r2SCAN run on Ca2PtAu3Ga4 [P-4m2] finished: reflectivity (450 nm) = 62 %, reflectivity (550 nm) = 70 %, reflectivity (633 nm) = 72 %, reflectivity (650 nm) = 72 %
r2SCAN run on Tb2CoGa8 [P4/mmm] finished: spectral width of the hyperbolic regime = 0.00 eV, interband ε2 averaged over 800–2500 nm = 37
r2SCAN run on DyNi4B [P6/mmm] finished: dysprosium 5d density of states at the Fermi energy per eV per dysprosium atom = 0.28, nickel 3d density of states at the Fermi energy per eV per nickel atom = 0.34, boron 2p density of states at the Fermi energy per eV per boron atom = 0.22
HSE06 run on C3H8NO5P [P21/c] finished: computed Eg (direct) = 7.12 eV, computed band gap in the presence of spin-orbit coupling = 7.12 eV
r2SCAN run on Pd7Ag5 [Pmm2] finished: computed band gap Eg = 0.00 eV
r2SCAN+U run on NiSnTaO6 [P42nm] finished: E_above_hull = 105 meV per atom, calculated density = 7.49 g cm⁻³, E_form (SOC) = -2.083 eV per atom
HSE06 run on BaGa2Si2O8 [P21/c] finished: computed Eg (direct) = 6.07 eV, computed band gap in the presence of spin-orbit coupling = 6.07 eV
r2SCAN+SOC run on magnesium metaniobate [P21/c] finished: spin splitting of the valence band = 0.00 meV, linear-in-k valence-band spin-splitting parameter = 0.00 eV Å, spin splitting of the conduction band = 0.00 meV, spin-splitting strength α in the conduction band = 0.00 eV Å
r2SCAN shifted to the HSE06 gap run on NaLuP2S6 [P-1] finished: photon energy at which the direct absorption coefficient reaches 1 μm⁻¹ = 3.80 eV, computed onset–gap separation (E_onset − E_gap) = 0.23 eV, photon energy at which the direct absorption coefficient reaches 10 μm⁻¹ = 4.23 eV, α at 589 nm (direct transitions only) = 0.00 per μm, ideal solar cell efficiency for a 0.5 μm thick absorber with direct absorption only = 0.4 %
r2SCAN run on Zr6NbAu [I4/mmm] finished: formation energy = -0.09 eV per atom
r2SCAN+rVV10 run on Sr2La4Sb3N2 [I4/mmm] finished: electronic density of states N(EF) with SO coupling = 0.26 per eV per atom
r2SCAN run on Sc4Ag3Al [P4/mmm] finished: bulk elastic modulus = 87 GPa